* Eu4Cd2TlPb [P4/mmm]: r2SCAN field gradient Vzz (Pb) 1.44 ×10²¹ V/m², field gradient's asymmetry (Pb) 0.32
* La6GeAs3P2 [C2/m]: r2SCAN+rVV10 field gradient Vzz (Ge) 5.22 ×10²¹ V/m², field gradient's asymmetry (Ge) 0.86, quadrupole coupling size (Ge) 24.7 MHz, highest NQR line (Ge) 3.86 MHz, field gradient Vzz (P) 0.09 ×10²¹ V/m², field gradient's asymmetry (P) 0.35
* Cu2Zn(PO4)(OH)3·2H2O [P21/c]: r2SCAN+U field gradient Vzz (Zn) -1.78 ×10²¹ V/m², field gradient's asymmetry (Zn) 0.52, quadrupole coupling size (Zn) 5.26 MHz, highest NQR line (Zn) 1.51 MHz, field gradient Vzz (P) -0.54 ×10²¹ V/m², field gradient's asymmetry (P) 0.30
* CeCrS3 [Pnma]: r2SCAN field gradient Vzz (Cr) -2.33 ×10²¹ V/m², field gradient's asymmetry (Cr) 0.57, quadrupole coupling size (Cr) 8.47 MHz, highest NQR line (Cr) 4.46 MHz
* Mn2TiSe4 [Cm]: r2SCAN field gradient Vzz (Ti) -1.61 ×10²¹ V/m², field gradient's asymmetry (Ti) 0.59, quadrupole coupling size (Ti) 9.61 MHz, highest NQR line (Ti) 1.98 MHz
* C15H15ClO6 [P21]: r2SCAN+rVV10 field gradient Vzz (Cl) 34.5 ×10²¹ V/m², field gradient's asymmetry (Cl) 0.12, quadrupole coupling size (Cl) 68.1 MHz, highest NQR line (Cl) 34.1 MHz
* NaFeVSe3 [P21/m]: r2SCAN field gradient Vzz (V) -4.84 ×10²¹ V/m², field gradient's asymmetry (V) 0.41, quadrupole coupling size (V) 6.08 MHz, highest NQR line (V) 1.28 MHz
* MnPdTe4 [C2/m]: r2SCAN+rVV10 field gradient Vzz (Mn) 1.50 ×10²¹ V/m², field gradient's asymmetry (Mn) 0.23, quadrupole coupling size (Mn) 12.0 MHz, highest NQR line (Mn) 3.55 MHz, field gradient Vzz (Pd) 1.15 ×10²¹ V/m², field gradient's asymmetry (Pd) 0.73
* BaPdZn2Ga [P4/mmm]: r2SCAN field gradient Vzz (Ga) -16.2 ×10²¹ V/m², field gradient's asymmetry (Ga) 0.00, quadrupole coupling size (Ga) 67.0 MHz, highest NQR line (Ga) 33.5 MHz
* MnNiZn2 [I4/mmm]: r2SCAN field gradient Vzz (Mn) 5.15 ×10²¹ V/m², field gradient's asymmetry (Mn) 0.00, quadrupole coupling size (Mn) 41.1 MHz, highest NQR line (Mn) 12.3 MHz, field gradient Vzz (Ni) 4.29 ×10²¹ V/m², field gradient's asymmetry (Ni) 0.00
* NaCaMgCrSi4O12 [C2]: r2SCAN+U field gradient Vzz (Na) 1.14 ×10²¹ V/m², field gradient's asymmetry (Na) 0.38, quadrupole coupling size (Na) 2.85 MHz, highest NQR line (Na) 1.46 MHz, field gradient Vzz (Ca) 4.71 ×10²¹ V/m², field gradient's asymmetry (Ca) 0.52
* K2Po(OH)6 [R-3]: r2SCAN field gradient Vzz (K) -0.40 ×10²¹ V/m², field gradient's asymmetry (K) 0.00, quadrupole coupling size (K) 0.590 MHz, highest NQR line (K) 0.295 MHz, field gradient Vzz (Po) -12.3 ×10²¹ V/m², field gradient's asymmetry (Po) 0.00
* FeScIn2O6 [R3]: r2SCAN+U field gradient Vzz (Fe) 1.67 ×10²¹ V/m², field gradient's asymmetry (Fe) 0.00, field gradient Vzz (Sc) 1.48 ×10²¹ V/m², field gradient's asymmetry (Sc) 0.00, quadrupole coupling size (Sc) 7.87 MHz, highest NQR line (Sc) 1.69 MHz
* Sr2Au4ZnSi3 [P-4m2]: r2SCAN field gradient Vzz (Sr) 1.67 ×10²¹ V/m², field gradient's asymmetry (Sr) 0.15, quadrupole coupling size (Sr) 12.3 MHz, highest NQR line (Sr) 2.05 MHz, field gradient Vzz (Zn) 1.06 ×10²¹ V/m², field gradient's asymmetry (Zn) 0.00
* LiYO2 [Pnma]: r2SCAN field gradient Vzz (Li) -0.26 ×10²¹ V/m², field gradient's asymmetry (Li) 0.10, quadrupole coupling size (Li) 0.255 MHz, highest NQR line (Li) 0.128 MHz, field gradient Vzz (Y) 3.58 ×10²¹ V/m², field gradient's asymmetry (Y) 0.80
* Mg3CuAl3Si2 [P-62m]: r2SCAN field gradient Vzz (Mg) -0.32 ×10²¹ V/m², field gradient's asymmetry (Mg) 0.81, quadrupole coupling size (Mg) 1.54 MHz, highest NQR line (Mg) 0.419 MHz, field gradient Vzz (Cu) 1.02 ×10²¹ V/m², field gradient's asymmetry (Cu) 0.00